Calculated properties

According to RPBE//rev-vdW-DF2, WOF* → WF* + O* on W(110) has an activation barrier from the adsorbed reactant of 0.94 eV.
According to HSE06 on r2SCAN geometries, an O atom (bonded to 2 Ga and 1 Zn at 1.84 to 2.07 Å) in reduced-density amorphous InGaZnO4 (ρ = 4.75 g cm⁻³) (non-defective cell, melt-quench realization 8) (remark: such values missed their lab check; a learned potential made the glass) has a quadrupole coupling C_Q of ¹⁷O of 5.05 MHz.
At the RPBE at r2SCAN's lattice level, interstitial N next to interstitial N in monoclinic HfO2 (P21/c) (charge +4, Ci symmetry, local vibrational mode: the 2nd highest of 5, shared by the defect's N and N) (remark: its lab check passed, but had no case like this) shows a harmonic wavenumber of 952 cm-1.
According to CCSD(T)//ωB97X-D3(BJ), the reaction BHF2(g) + e⁻ → BHF⁺(g) + F(g) + 2e⁻ (remark: not checked against measurements) has a thermochemical threshold energy at 0 K of 15.32 eV.
According to harmonic transition-state theory on r2SCAN+rVV10//rev-vdW-DF2, the reaction HMe-amd* → Me-amd* + H* on Sc/Si-terminated ScSi(010) (axes c < a < b) (HMe-amd: N,N'-dimethylacetamidine, Me-amd: N,N'-dimethylacetamidinate) (remark: the same calculation in rev-vdW-DF2 missed its lab check on barriers; the program warned about an electronic state) has a log10 of the forward rate constant in s⁻¹ (200 °C) of 10.9, a log10 of the forward rate constant in s⁻¹ (300 °C) of 11.4, a log10 of the forward rate constant in s⁻¹ (400 °C) of 11.8, a log10 of the backward rate constant in s⁻¹ (300 °C, per site at unit coverages) of -2.3 and a log10 of the reaction probability per collision from the gas (300 °C) of 0.0.
At the LC-ωPBE-D3(BJ)/SMD//B3LYP-D4 level, the aqueous cleavage of the Si-O bond of SiF3-OSiH3 (a cluster model of SiO2) by HO2⁻ (keeping its O-O bond) (3 further explicit waters, etchant at 1 mol/L, associative path) (remark: this method missed its lab check) shows a Gibbs energy of the reactant complex relative to the separated reactants (25 °C) of 21.6 kJ/mol, a Gibbs energy of the first intermediate relative to the separated reactants (adduct, 25 °C) of -56.4 kJ/mol, a Gibbs energy of the second transition state relative to the separated reactants (Si-O forms, 25 °C) of -35.2 kJ/mol, a Gibbs energy of the second intermediate relative to the separated reactants (adduct, 25 °C) of -44.7 kJ/mol, a Gibbs energy of the third transition state relative to the separated reactants (3 H transfers, 25 °C) of -20.2 kJ/mol and a Gibbs energy of the third intermediate relative to the separated reactants (adduct, 25 °C) of -44.9 kJ/mol.
At the transition-state theory on rev-vdW-DF2//r2SCAN+rVV10 level, the reaction [C2H3O2]* + Ru(dmbd)(CO)3 → [C2H3O2]Ru(dmbd)(CO)2* + CO (Ru(dmbd)(CO)3 = tricarbonyl(2,3-dimethylbutadiene)ruthenium) at a full inhibitor layer of acetic acid (bound by AcOH + OH* → C2H3O2* + H2O; 3.4 per nm²), less one molecule per cell, on amorphous SiO2 with 4.1 OH/nm² (1.45 nm² slab cell, gas phase at 10 Pa) (remark: not checked against measurements; an unconfirmed saddle; one patch of a glass that a learned potential made; the slab has a lower form; with estimated vibrations) shows a log10 of the net rate per site in s⁻¹, ignoring competing reactions (150 °C) of -14.1, a log10 of the net rate per site in s⁻¹, ignoring competing reactions (250 °C) of -11.5 and a log10 of the net rate per site in s⁻¹, ignoring competing reactions (350 °C) of -9.8.
At the r2SCAN-D4//ωB97X-D3(BJ) level, gaseous GeCl3Br (name: bromotrichlorogermane) (remark: this method's mean absolute error is over its lab check's limit) shows a vertical ionization energy of 10.77 eV.
At the harmonic transition-state theory on RPBE//rev-vdW-DF2 level, breakdown of CCHCHCHC already adsorbed on ruthenium (10-11) into CHCHCHC* and adsorbed C shows a log10 of the forward rate constant in s⁻¹ (200 °C) of -0.3, a log10 of the forward rate constant in s⁻¹ (300 °C) of 2.1, a log10 of the forward rate constant in s⁻¹ (400 °C) of 3.8 and a log10 of the backward rate constant in s⁻¹ (300 °C, per site at unit coverages) of -1.8.
According to r²SCAN, the (111) CTB in aluminium arsenide (F-43m) (rotational twin, 3% compressive strain normal to the plane, including the work against the corresponding constant stress, periodic images 35 Å apart) (remark: not checked against measurements; a shift away from the gap comes only from the repetition) has a calculated band gap narrowing of -0.048 eV, a valence band edge relative to the perfect crystal's of -0.001 eV and a conduction band edge relative to the perfect crystal's of 0.047 eV.
According to optB88-vdW//rev-vdW-DF2, CHCCH surface species on a RuAl(100) slab with aluminum termination (remark: the same calculation in rev-vdW-DF2 missed its lab check) has a formation energy (against CH4(g) and H2(g)) of 4.09 eV.
According to RPBE on rescaled r2SCAN geometries, a free-standing 1.77 nm thick (110) film of Cu (Fm-3m) (14 atomic layers) has a density of states at the Fermi level of 0.313 states/(eV atom).